We ran r2SCAN on InCdY (space group P-3m1) and found that its density is 6.94 g/cm³, its energy above competing phases is 45 meV/atom and its states at Fermi level is 0.19 per eV per atom.
We ran r2SCAN on ZnAgLaAs2 (space group P2/m) and found that its electronic permittivity by r2SCAN is 15.79.
We ran r2SCAN on the (21-30) surface of hexagonal TcBaO3 and found that its ionization potential is 3.4 eV.
We ran r2SCAN on the (211) surface of cubic perovskite strontium cobaltate (space group Pm-3m) and found that its work function is 5.7 eV.
We ran r2SCAN+U on TaMnO4 (space group P-1) and found that its bulk modulus is 177 GPa.
When the (010) surface of CaHPO4 (space group P1) is calculated with r2SCAN (remark: may be polar), the surface energy is 0.6 J/m².
When the (100) surface of Au7Pd5 (space group C2/m) is calculated with r2SCAN, the surface energy is 1.3 J/m².
In experiments on Ni0.4Co0.6 (alloy, fcc, Fm-3m), the saturation magnetisation is 1.4 T. When Ni2Co3 (space group R-3m) is calculated with r2SCAN, the largest atomic moment is 1.97 μB, the magnetisation is 1.52 T, the size of the spin polarisation at Fermi level is 70 % and the lead of parallel spins over the best other order is 18 meV per magnetic atom.